Simulation summary

We ran DFT (LDA) on the (100) tetragonal dinickel silicide surface (P4/nmm, No. 129) (d_slab = 15.3 Å) and found that its N(E) within ~0.2 eV of EF is 0.304 states/eV per atom.
When Y4ZnGa3 (Imm2) is calculated with hybrid DFT (HSE06), the N(E) within ~0.2 eV of EF is 0.583 states/eV per atom.
We ran vdW-DF3-opt1 on the (110) surface of MgRh2Al (P4/mmm) (10.6 Å film) and found that its N(E) within ~0.2 eV of EF is 0.401 states/eV per atom.
We ran hybrid DFT (HSE06) on the (11-20) rhombohedral YSc2N surface (R-3m, No. 166) (d_slab = 6.5 Å) and found that its N(E) within ~0.2 eV of EF is 0.803 states/eV per atom.
We ran optB86b-vdW on tetragonal YZrBi (I4/mmm, No. 139) and found that its N(E) within ~0.2 eV of EF is 1.004 states/eV per atom.
When the (110) tetragonal MgY2Ag surface (P4/mmm, No. 123) (d_slab = 5.2 Å) is calculated with DFT-PBEsol, the N(E) within ~0.2 eV of EF is 1.260 states/eV per atom.
We ran DFT (r2SCAN) on the (11-20) trigonal Mn6CN2 surface (P-31m, No. 162) (d_slab = 4.7 Å) and found that its N(E) within ~0.2 eV of EF is 0.412 states/eV per atom, its spin polarization P close to the Fermi level is 20.04 % and its largest on-site spin moment is 3.470 μ_B.
When tetragonal CoPtNi2Al2 (P4mm, No. 99) is calculated with SOGGA, the N(E) within ~0.2 eV of EF is 0.840 states/eV per atom, the spin polarization P close to the Fermi level is -42.39 % and the largest on-site spin moment is 1.218 μ_B.
We ran DFT (r2SCAN) on a sheet of WVS4 (Pmma) (2 layers) and found that its N(E) within ~0.2 eV of EF is 0.448 states/eV per atom.
We ran DFT (r2SCAN) on rhombohedral Sc4NiCu2Ga (R-3m, No. 166) and found that its N(E) within ~0.2 eV of EF is 0.666 states/eV per atom.
We ran DFT (r2SCAN) on the (110) cubic InNiSb surface (F-43m, No. 216) (d_slab = 10.9 Å) and found that its N(E) within ~0.2 eV of EF is 0.347 states/eV per atom.
When monoclinic Ba3Au4Cu2 (C2/m, No. 12) is calculated with DFT-PBEsol, the N(E) within ~0.2 eV of EF is 0.400 states/eV per atom.
When the (110) tetragonal Sc2FeIn surface (P4/mmm, No. 123) (d_slab = 4.5 Å) is calculated with DFT (LDA), the N(E) within ~0.2 eV of EF is 0.954 states/eV per atom.
When a sheet of As3Se4 (R-3m) (1 layer) is calculated with r2SCAN+D3(BJ), the N(E) within ~0.2 eV of EF is 0.410 states/eV per atom.
When the (11-20) hexagonal Cr2MoVN4 surface (P-6m2, No. 187) (d_slab = 6.9 Å) is calculated with DFT (r2SCAN) (remark: doubtful), the N(E) within ~0.2 eV of EF is 0.375 states/eV per atom and the spin polarization P close to the Fermi level is 62.21 %.
When a (100) thin film of Mg2Ru2Sn (thickness t ≈ 10 Å (ordered-cell indices), Ag substitution at the outermost Mg sites) is calculated with DFT (r2SCAN) (remark: doubtful: the cells may be in different spin or electronic states, so their differences needn't come from the stated change), the N(E) within ~0.2 eV of EF is 0.705 states/eV per atom.
When the (110) tetragonal HfIr5Al4 surface (P4/mmm, No. 123) (d_slab = 4.2 Å) is calculated with BEEF-vdW, the N(E) within ~0.2 eV of EF is 0.650 states/eV per atom.
We ran hybrid DFT (HSE06) on the (010) monoclinic CuInGa3 surface (P21/m, No. 11) (d_slab = 3.9 Å) (remark: doubtful) and found that its N(E) within ~0.2 eV of EF is 0.251 states/eV per atom.
We ran DFT-PBEsol on the (101) surface of InGa2Sn (P4/nmm) (8.2 Å film) and found that its N(E) within ~0.2 eV of EF is 0.488 states/eV per atom.
We ran optPBE-vdW on the (001) surface of B20 NiSi (P213) (6.7 Å film) and found that its N(E) within ~0.2 eV of EF is 0.379 states/eV per atom.
We ran v2-sregTM on the (110) surface of ZrCd (P4/nmm) (6.5 Å film) and found that its N(E) within ~0.2 eV of EF is 1.362 states/eV per atom.
When the (11-20) rhombohedral La6RhCo surface (R-3, No. 148) (d_slab = 10.1 Å) is calculated with DFT-PBEsol, the N(E) within ~0.2 eV of EF is 1.290 states/eV per atom.
When the (001) cubic tellurium surface (Pm-3m, No. 221) (d_slab = 9.5 Å) is calculated with hybrid DFT (HSE06) (remark: doubtful), the N(E) within ~0.2 eV of EF is 0.542 states/eV per atom.
When an atomically thin sheet of monoclinic TaSn3SSe7 (Pm, No. 6) (N = 2 layers) is calculated with optB88-vdW, the N(E) within ~0.2 eV of EF is 0.164 states/eV per atom.
We ran DFT (r2SCAN) on monoclinic Fe2Zr2CSi2 (C2/m, No. 12) and found that its N(E) within ~0.2 eV of EF is 0.425 states/eV per atom.
When the (100) orthorhombic HfCoAs surface (Pnma, No. 62) (d_slab = 9.6 Å) is calculated with DFT (r2SCAN), the N(E) within ~0.2 eV of EF is 0.606 states/eV per atom.
We ran DFT (r2SCAN) on a (100) thin film of CaCo4As2 (thickness t ≈ 14 Å (ordered-cell indices), Sb substitution at the outermost As sites) and found that its N(E) within ~0.2 eV of EF is 0.690 states/eV per atom, its spin polarization P close to the Fermi level is -18.14 % and its largest on-site spin moment is 1.804 μ_B.
We ran r2SCAN+SOC on α-NbPt3 and found that its N(E) within ~0.2 eV of EF is 0.553 states/eV per atom.
When the (10-10) hexagonal Y3IrPd2Al3 surface (P-62m, No. 189) (d_slab = 6.0 Å) is calculated with DFT (LDA), the N(E) within ~0.2 eV of EF is 0.565 states/eV per atom.
When hexagonal CeGa2 (P6/mmm, No. 191) is calculated with vdW-DF2, the N(E) within ~0.2 eV of EF is 1.734 states/eV per atom, the mean magnitude of the group velocity on the Fermi surface is 1.202 10⁵ m/s, the spin polarization P close to the Fermi level is 64.73 % and the largest on-site spin moment is 0.720 μ_B.
We ran r2SCAN+SOC on the (101) tetragonal Ta5Rh4Pd surface (P4/mmm, No. 123) (d_slab = 11.2 Å) and found that its N(E) within ~0.2 eV of EF is 0.784 states/eV per atom.
We ran HISS on the (0001) surface of Co (P6/mmm) (3.2 Å film) (remark: doubtful: the cells may be in different spin or electronic states, so their differences needn't come from the stated change) and found that its N(E) within ~0.2 eV of EF is 0.262 states/eV per atom, its spin polarization P close to the Fermi level is 6.16 % and its largest on-site spin moment is 2.002 μ_B.